| Compound | Space group | Case | Method | Remark | Result |
|---|---|---|---|---|---|
| intermetallic Ru₂Al₃ | I4/mmm | interstitial sulfur (Sᵢ) diffusion, in the fastest direction, within the (001) plane | r²SCAN+rVV10 + harmonic transition-state theory on rescaled r²SCAN geometries and vibrations | not checked against measurements; most of the impurity would be trapped at vacancies, so a measured diffusivity would be lower | log10 diffusivity (m²/s, T = 100 °C) -38.3; log10 diffusivity (m²/s, T = 400 °C) -24.1; log10 diffusivity (m²/s, T = 800 °C) -17.5; apparent activation energy of the diffusion coefficient at 400 °C 2.36 eV; log₁₀ of the diffusivity prefactor in m²/s at 400 °C -6.4 |
| hydroxylated wurtzite ZnO(0001) with 5.6 bridging OH/nm² | - | reaction O-ZnMe* + H2O → O-Zn(OH)* + CH4 (co-reactant's ligand exchange; following O-H* + ZnMe2 → O-ZnMe* + CH4; the grafted Zn is bonded to one O and one OH of the surface), 1.08 nm² cell | r²SCAN+rVV10 | the polar slab has an unscreened field | Zn-O bond length of the newly formed bond in the product 1.94 Å; H-O bond length of the newly formed bond in the product 0.97 Å |
| Ag interstitial in a-Al₂O₃ | - | charge -1, mean over cells' lowest sites | DFT-r2SCAN | a learned potential made the glass | net Bader charge of Ag -0.62 e; total spin moment of the cell 0.0 μB |
| amorphous In-Ga oxide (In:Ga = 1:2) | - | O atom (bonded to 2 In and 2 Ga; to 1 In and 2 Ga without the defect; 3.93 Å from the defect) at an O vacancy (charge +2; the missing O was bonded to 3 In and 1 Ga; nearest metals In at 2.3 Å, In at 2.3 Å, Ga at 2.5 Å, In at 2.9 Å and Ga at 3.6 Å) | LAK on r²SCAN geometries | such values missed their lab check; a learned potential made the glass; includes a lasting rearrangement of the glass | electric quadrupole coupling constant C_Q of the O-17 nucleus 2.74 MHz |
| As_Ga in the vicinity of the Al₂O₃/GaAs(001) (As-terminated) interface | - | 8.1 Å into the GaAs from interface 2, the lower As-terminated (001) face of GaAs against Al2O3, at a site bonded to 4 As | TASK | one site in one model; the same calculation in HSE06 missed its lab check | defect effective U parameter centered on charge state +1 0.40 eV |
| the aqueous cleavage of the Si-O bond of SiF-O at a corner of the prism Si6O9, on the edge between its two triangles, whose other corners bear H (a cluster model of SiO2) by acid hydrolysis with H3O⁺ | - | 3 further explicit waters, etchant at 1 mol/L, an alternative to the lowest path found, associative path | LC-ωPBE-D3(BJ)/SMD//B3LYP-D4 | this method missed its lab check; probably too high, as the hydronium must stay beside the bond | activation free energy at 25 °C (largest rise from the reactants or any earlier minimum) 108.6 kJ/mol |
| Ru(0001) with no preadsorbed species | - | band of the N-H stretch of NH bonded to three Ru (one mode per cell) at the reacting site after the step NH2* → NH* + H* (earlier: NH2 is adsorbed alone), 1.0 nm² cell | rev-vdW-DF2 | such values missed their lab check in r2SCAN+rVV10; the product may have lower forms | harmonic frequency 3336 1/cm |
| A-La₂O₃ | - | (Hf(La) + Oᵢ) complex, charge -1, C3 but nearly C3v symmetry, local vibrational mode: the 2nd highest of 4, mostly of atoms other than the defect's O | DFT-r2SCAN | its lab check passed, but had no case like this; the structure may be metastable in r2SCAN | harmonic ¹⁶O → ¹⁸O isotope shift for the defect O atom -1.0 1/cm |
| a-Ga₂O₃ | - | O atom (bonded to 3 Ga; 3.05 Å from the defect) at an O vacancy (charge +2; the missing O was bonded to 3 Ga; nearest metals Ga at 2.4 Å, Ga at 2.5 Å, Ga at 2.7 Å, Ga at 3.1 Å and Ga at 3.7 Å) | HSE06 on r²SCAN geometries | such values missed their lab check; a learned potential made the glass; includes a lasting rearrangement of the glass | electric quadrupole coupling constant C_Q of the O-17 nucleus 5.94 MHz |
| H-terminated Ge(110) (one H per surface Ge atom) | - | etch step (*Ge)(*GeH)2GeF + H2O(g) → (*GeH)2GeF(OH) + *GeH (H2O breaking the Ge-Ge back bond), 1.36 nm² cell | HSE06-D3(BJ)//r²SCAN+rVV10 | not checked against measurements | reactant adsorption energy (negative if bound) -0.28 eV; energy change on forming the product from the separated reactants 0.42 eV |
| 4H-SiC | P63mc | Ga on Si's site next to O on C's site, 4H polytype, charge +1, on the Si site with 4 C at 1.89 to 1.90 Å and the C site with 4 Si at 1.88 to 1.90 Å, atom: C with 3 Si at 1.85 to 1.88 Å and 1 Ga at 1.94 Å, 1.9 Å from the defect | HSE06 ΔSCF on r²SCAN geometries | such values missed their lab check | C 1s binding energy shift with respect to the corresponding site in the pristine bulk 0.04 eV; ΔEB(C 1s) relative to the perfect-crystal C site average 0.07 eV |
| polar orthorhombic (Pca21) HfO2 with Sr on 3.12% of the cation sites and Ta on 6.25% of the cation sites | - | stress-free, one quasi-random Hf29Ta2SrO64 cell, uniform polarization reversal with oxygen crossing the cation planes, through Pbcm | r²SCAN+rVV10 | - | anion switching displacement relative to the cations (mean) 0.690 Å; path-averaged dynamical charge of the anion -2.04 e |
| β-Si₃N₄(0001) with 6.0 NH₂/nm² and 6.0 NH/nm² | - | band of the rock of CH3 bonded to Si (mixed with the antisymmetric Si-C stretch of CH3 bonded to Si; the 3rd highest in wavenumber of 3 such; one mode per cell) at the reacting site after the step N-H* + SiMe3Cl → N-SiMe2Cl* + CH4, 1.5 nm² cell | rev-vdW-DF2 | such values missed their lab check in r2SCAN+rVV10; the product may have lower forms | harmonic frequency 679 1/cm |
| alpha-Al₂O₃ | - | point defect S(O) | DFT-r2SCAN | - | S–O nearest-neighbour bond length for charge +5 1.53 Å; off-center displacement of S (charge state +5) 1.37 Å |
| Mo substituting for Al near the interface of amorphous Al₂O₃ on single-layer MoS₂ | - | 2.9 Å into the amorphous Al2O3 from interface 1, at a site bonded to 4 O | HISS | one site in one model; not converged with the cell's size; the same calculation in HSE06 missed its lab check | defect effective U parameter centered on charge state +2 1.72 eV |
| amorphous In-Ga mixed oxide with a molar In-to-Ga ratio of 1:1 | - | O atom (bonded to 3 Ga; 2.65 Å from the defect) at an O vacancy with one H 3.0 Å away (charge +1; as H on metal; the missing O was bonded to 2 In and 2 Ga; the metals nearest to the vacant site are In at 2.2 Å, Ga at 2.4 Å, Ga at 2.4 Å, In at 2.8 Å and Ga at 3.4 Å) | LAK on r²SCAN geometries | such values missed their lab check; a learned potential made the glass | electric quadrupole coupling constant C_Q of the O-17 nucleus 3.86 MHz |
| ring opening of Si(OH)₂O(SiH₂O), a cluster model of strained SiO₂, by H₂F₃⁻ in aqueous solution at the Si–O bond of Si(OH)₂-O | - | 3 further explicit waters, etchant at 1 mol/L, associative path | r²SCAN-D4/SMD//B3LYP-D4 | this method missed its lab check; the change with temperature is unreliable | common logarithm of the transition-state theory (TST) rate per bond per second in 1 molar etchant at 80 °C 9.2 |
| a-InGaZnO₄ | - | In atom (neighbours O at 2.04, 2.13, 2.13, 2.16, 2.28 and 2.65 Å; nearest metal Ga at 2.93 Å; 6.49 Å from the defect) at an O vacancy holding one H (charge 0; as H on metal; the missing O was bonded to 3 In and 1 Zn; nearest metals Zn at 1.8 Å, In at 2.2 Å, In at 2.4 Å, In at 2.6 Å and Zn at 3.0 Å) | LAK on r²SCAN geometries | not checked against measurements; a learned potential made the glass; it may ionize in a larger cell; the isotropic part lacks core polarization; this form is never the stable one in HSE06 | isotropic hyperfine constant A_iso of ¹¹⁵In 59.8 MHz; ¹¹⁵In A-tensor principal value (smallest by absolute value) 58.4 MHz; A_mid(¹¹⁵In) (hyperfine principal value of intermediate magnitude) 58.7 MHz; largest-magnitude principal value of the ¹¹⁵In hyperfine tensor 62.5 MHz |
| silicon (100) surface in the 2×1 reconstruction with one fluorine atom at each end of every dimer | - | etch step (*Si)2(*SiF)SiF → the surface without it + SiF2(g) (SiF2 leaving, with its neighbour's F; biaxially strained by -2%), 1.14 nm² cell | rev-vdW-DF2//r²SCAN+rVV10 | r2SCAN+rVV10 missed its lab check on barriers; for the first to leave a perfect terrace; the products lie above the transition state; the saddle covers only part of the step | reaction barrier 1.88 eV; overall energy barrier (largest increase from any state to a subsequent one, including desorption) 3.74 eV |
| Si-O bond breaking by F⁻(aq) in SiGe modeled as a SiH(GeH₃)₂-OH cluster | - | 3 further explicit waters, etchant at 1 mol/L, associative path | LC-ωPBE-D3(BJ)/SMD//B3LYP-D4 | this method missed its lab check; the change with temperature is unreliable; rough, as its top isn't a saddle | common logarithm of the transition-state theory (TST) rate per bond per second in 1 molar etchant at 80 °C -3.0 |
| amorphous 5:1:3 indium-gallium-zinc oxide | - | H atom (neighbours Zn at 1.62 Å (which has 3 O), In at 2.09 Å (5 O); nearest O at 2.58 and 2.62 Å) at an O vacancy holding one H (charge -1; as H on metal; the missing O was bonded to 3 In and 1 Zn; nearest metals In at 2.0 Å, In at 2.0 Å, Zn at 2.3 Å, In at 2.5 Å and In at 3.7 Å) | DFT-r2SCAN | such values missed their lab check, which had only other elements; a learned potential made the glass; it may ionize in a larger cell; metals trap two of the electrons, and in HSE06 such forms are almost never as stable as charge +1 | ²H QCC (C_Q) 0.044 MHz; quadrupolar asymmetry parameter ηQ 0.50 |
| near-interface Ga vacancy, SiO₂ on the polar faces of GaN | - | 0.6 Å into the GaN from interface 1, the Ga face, (0001), of GaN against SiO2, at a site bonded to 3 N + 1 O | DFT-HSE06 | one site in one model; a metastable level; includes a wider rearrangement of the stack; the carrier is trapped on other atoms nearby; this method missed its lab check; includes rebonding | vertical transition level relative to the valence band maximum of GaN, q = +2 → +1 2.11 eV; structural relaxation energy after vertical charging, q = +2 to q = +1 1.42 eV; vertical transition level relative to the valence band maximum of GaN, q = +1 → +2 -0.14 eV; structural relaxation energy after vertical charging, q = +1 to q = +2 0.84 eV; mass-weighted atomic displacement on charge capture or emission, ΔQ (+2/+1) 9.0 amu^½ Å |
| perovskite SrZrO3 with 1 Sr vacancy and 1 O vacancy in 8 formula units | - | lowest arrangement found, stress-free, space group Pm, pseudocubic axes a ≤ b ≤ c | DFT-PBEsol | not checked against measurements; includes local shifts around the defects | avg. Zr polar shift ∥ a 0.020 Å; average polar displacement of Zr along b 0.041 Å; mean polar displacement Δ_Zr along c 0.000 Å |
| solid Fe(C11H16N)2 (C11H16N has SMILES c1cc[c-](CN2CCCCC2)c1) | - | molecular crystal, space group P21/c, 2 formula units per primitive cell | r²SCAN+rVV10//rev-vdW-DF2 | the same calculation in rev-vdW-DF2 missed its lab check on differences between like compounds; melting and decomposition are ignored; a very soft mode may overstate the entropy and pressure | log10 of the vapor pressure in Pa at 25 °C -8.5; log10 of the vapor pressure in Pa at 175 °C 0.4; log10 of the vapor pressure in Pa at 225 °C 2.1; log10 of the vapor pressure in Pa at 275 °C 3.5; solid–vapour equilibrium temperature at 1 Torr 499 K |